Computed values

SrLaFeMoO6 in P21/m, couplings: orders-hse06, transition: Néel, kelvin: 300 by UppASD on a fit to orders in HSE06 → frequency of the highest-energy spin-wave excitations at room temperature 36.3 THz, linewidth of the highest-frequency magnons at room temperature 2.5 THz, Néel temperature used in the spin-dynamics simulation 637 K